Calculations on Na₂Cu₂CrTe₄ (No. 12) with PBEsol yield a longitudinal speed of sound in a polycrystal of 2.985 km/s, a transverse speed of sound in a polycrystal of 1.436 km/s and an elastic Debye temperature of 167.7 K. Calculations on Ti₃Ru₃IrPt₂Sn₃ (No. 44) with PBEsol yield a longitudinal speed of sound in a polycrystal of 5.185 km/s, a transverse speed of sound in a polycrystal of 2.632 km/s and an elastic Debye temperature of 351.9 K. Calculations on ordered Al₀.₅In₀.₅P₀.₂₅As₀.₂₅Sb₀.₅ (No. 38) with PBEsol yield a longitudinal speed of sound in a polycrystal of 4.479 km/s, a transverse speed of sound in a polycrystal of 2.450 km/s and an elastic Debye temperature of 268.7 K. With SevenNet-0 (machine-learned potential), we obtain for K2MnH6 (Fm-3m) a longitudinal speed of sound in a polycrystal of 3.798 km/s, a transverse speed of sound in a polycrystal of 1.830 km/s and an elastic Debye temperature of 253.6 K. Calculations on BaY₂O₄ (barium yttrium oxide) (No. 227) with WC yield a longitudinal speed of sound in a polycrystal of 5.463 km/s, a transverse speed of sound in a polycrystal of 2.474 km/s and an elastic Debye temperature of 320.4 K. With PBEsol, we obtain for Ra₄TeSH₄ (No. 65) a longitudinal speed of sound in a polycrystal of 2.791 km/s, a transverse speed of sound in a polycrystal of 1.447 km/s and an elastic Debye temperature of 162.3 K. Calculations on RbLiH2Br2Cl2 (C2) with PBEsol yield a longitudinal speed of sound in a polycrystal of 2.701 km/s, a transverse speed of sound in a polycrystal of 1.458 km/s and an elastic Debye temperature of 166.7 K. With HSE06, we obtain for magnesium aluminate spinel (No. 227) a longitudinal speed of sound in a polycrystal of 9.830 km/s, a transverse speed of sound in a polycrystal of 5.467 km/s and an elastic Debye temperature of 858.4 K. When it is measured, the longitudinal speed of sound is 9.95 km/s (300 K, isotropic average from single-crystal moduli), the transverse speed of sound is 5.68 km/s (spinel) and the Debye temperature is 884 K (spinel, from elastic constants). With PBEsol, we obtain for Ta12SnAu3 (Fm-3) a longitudinal speed of sound in a polycrystal of 4.393 km/s, a transverse speed of sound in a polycrystal of 2.296 km/s and an elastic Debye temperature of 294.1 K. Calculations on Pd₃Rh₄PtAg₄ (No. 8) with PBEsol yield a longitudinal speed of sound in a polycrystal of 4.833 km/s, a transverse speed of sound in a polycrystal of 2.409 km/s and an elastic Debye temperature of 327.4 K. With PBEsol, we obtain for Ga5AlP4As2 (Cm) a longitudinal speed of sound in a polycrystal of 5.804 km/s, a transverse speed of sound in a polycrystal of 3.362 km/s and an elastic Debye temperature of 402.9 K. With PBEsol, we obtain for BaAg₂VS₄ (No. 23) a longitudinal speed of sound in a polycrystal of 3.583 km/s, a transverse speed of sound in a polycrystal of 1.608 km/s and an elastic Debye temperature of 191.7 K.